First-principles data

InGaZnO4 (amorphous, 6.9 surface OH per nm²), surface Zn atom (bonded to 3 O, and to O of the adsorbate; 0.9 Å below the adsorbate-free surface's top heavy atom) beside the adsorbed product of the step O-AlMeCl* + H2O → O-AlCl(OH)* + CH4 (earlier: AlMe2Cl monomer binds at O-H and loses Me as CH4), adsorbed at a surface density of 0.86 × 10¹⁴ per cm²
functional: HSE06 ΔSCF on r2SCAN+rVV10 geometries
remark: its lab check passed, but had no case like this; one small patch, and a learned potential made the glass; the surface is metastable, as it has a lower form; the product may have lower forms
core-level Zn 2p3/2 binding-energy shift (relative to the substrate's own line): 0.68 eV